Calculated properties

At the r2SCAN meta-GGA level, orthorhombic Lu2SSe2 in Immm (-2% axial strain in the [001] direction) shows a hole mass (harmonic mean over directions) of 0.381 m_e, an energy relative to the unstrained cell of 2.243 meV/atom and a uniaxial stress, positive in tension of -1.295 GPa.
According to DFT (PBEsol), orthorhombic Cd2Mg3S3Se2 in Imm2 (+0.8% equibiaxial strain in (010)) has a hole mass (harmonic mean over directions) of 0.472 m_e, an energy relative to the unstrained cell of 0.718 meV/atom and a mean in-plane stress, positive in tension of 0.665 GPa.
At the DFT-LDA level, monoclinic C8H4Cl2N2 in C2/c (remark: doubtful) shows a hole mass (harmonic mean over directions) of 1.934 m_e.
According to DFT (PBEsol), trigonal PbBeZn2Te4 in P3m1 has a hole mass (harmonic mean over directions) of 0.326 m_e and a median energy of the optical transitions of 3.738 eV.
According to r²SCAN+D3(BJ), monoclinic SbS2 in C2/m (ε_biax = +3% in the (001) plane, all other strains zero) has a hole mass (harmonic mean over directions) of 0.500 m_e, an energy relative to the unstrained cell of 14.90 meV/atom and a mean in-plane stress, positive in tension of 3.223 GPa.
At the SOGGA level, orthorhombic ZnSiO3 (zinc metasilicate) in Amm2 (remark: doubtful) shows a hole mass (harmonic mean over directions) of 1.797 m_e.
At the DFT (PBEsol) level, Sn2HgC3N6 in C2/m shows a hole mass (harmonic mean over directions) of 0.740 m_e.
At the DFT (PBEsol) level, trigonal HgGeTeO6 in P312 shows a hole mass (harmonic mean over directions) of 0.927 m_e, a shear modulus (Hill average) of 36.72 GPa, a Young's modulus (Hill average) of 100.4 GPa, an elastic constant C11 of 265.4 GPa, an elastic constant C12 of 140.2 GPa and an elastic constant C13 of 73.12 GPa.
At the TASK level, monoclinic C18H15NO2 in P2_1 (remark: doubtful) shows a hole mass (harmonic mean over directions) of 5.574 m_e.
According to PBEsol+D3(BJ), tetragonal Sr3Al2O6 (tristrontium aluminate) in I4/mmm (ε_biax = +2.4% in the (100) plane, all other strains zero) has a hole mass (harmonic mean over directions) of 1.067 m_e.
At the DFT-LDA level, CsKGe2H6 in Pm shows a hole mass (harmonic mean over directions) of 1.206 m_e.
According to DFT-LDA, monoclinic AuCl3 (gold(III) chloride) in P2_1/c (+1% equibiaxial strain in (001)) (remark: doubtful) has a hole mass (harmonic mean over directions) of 2.168 m_e.
At the mBEEF level, tetragonal CsBe4As3 in P4/mmm (+3% strain along [001], no Poisson relaxation) shows a hole mass (harmonic mean over directions) of 0.294 m_e, an energy relative to the unstrained cell of 3.774 meV/atom and a uniaxial stress, positive in tension of 2.156 GPa.
According to TPSS, rhombohedral BeCd3Te3S in R3m (remark: doubtful) has a hole mass (harmonic mean over directions) of 0.382 m_e.
According to r2SCAN meta-GGA, rhombohedral Cs2Rb2HgSb2 in R-3m (+1% equibiaxial strain in (0001)) has a hole mass (harmonic mean over directions) of 1.293 m_e, an energy relative to the unstrained cell of 0.651 meV/atom and a mean in-plane stress, positive in tension of 0.212 GPa.
At the r2SCAN meta-GGA level, orthorhombic InB3N4 in Amm2 (+0.75% equibiaxial strain in (010)) shows a hole mass (harmonic mean over directions) of 0.618 m_e, an energy relative to the unstrained cell of 1.655 meV/atom and a mean in-plane stress, positive in tension of 3.841 GPa.
According to r²SCAN-L, WAlO4 in C2/m (+3% biaxial strain in the (100) plane, other dimensions held) (remark: doubtful) has a hole mass (harmonic mean over directions) of 6.101 m_e.
According to DFT (PBEsol), GaAl4P2As3 in I-4m2 has a hole mass (harmonic mean over directions) of 0.249 m_e, a shear modulus (Hill average) of 42.80 GPa, a Young's modulus (Hill average) of 108.4 GPa, an elastic constant C11 of 143.1 GPa and an elastic constant C12 of 31.04 GPa.
At the rVV10 level, C4H5NO3 in P212121 (at 2 GPa) (remark: doubtful) shows a hole mass (harmonic mean over directions) of 6.994 m_e.
At the r2SCAN meta-GGA level, monoclinic In3GaAl6As6Sb4 in C2 (+2% axial strain in the [100] direction) shows a hole mass (harmonic mean over directions) of 0.169 m_e, an energy relative to the unstrained cell of 2.194 meV/atom and a uniaxial stress, positive in tension of 1.319 GPa.
According to DFT (PBEsol), monoclinic Cs2Hg2Br2I3Cl in Pm (+0.8% axial strain in the [001] direction) (remark: doubtful) has a hole mass (harmonic mean over directions) of 2.007 m_e.
At the r2SCAN meta-GGA level, Cs2RbTl3I6 in C2/m (remark: doubtful) shows a hole mass (harmonic mean over directions) of 2.723 m_e.
At the DFT-LDA level, monoclinic C6N6Te3 in P2_1/m (using the C6N6Se3 cell parameters) shows a hole mass (harmonic mean over directions) of 0.612 m_e.
At the DFT (PBEsol) level, orthorhombic Cs2ZnS2 in Ibam (using the Rb2ZnS2 cell parameters) (remark: doubtful) shows a hole mass (harmonic mean over directions) of 1.741 m_e.